We ran PBEsol on Pt4Co4Ga [#139] and found that its lowest ω_opt(Γ) (< 0 if imaginary) is 91.31 cm⁻¹.

When BaRhPb3 [#107] is calculated with HSE06, the lowest ω_opt(Γ) (< 0 if imaginary) is 50.50 cm⁻¹.

We ran EAM (force field) on Pt5Pd7 [Cm] and found that its lowest ω_opt(Γ) (< 0 if imaginary) is 82.45 cm⁻¹.

When C2H7N3O2 [#2] is calculated with r2SCAN+D3(BJ), the lowest ω_opt(Γ) (< 0 if imaginary) is 71.55 cm⁻¹.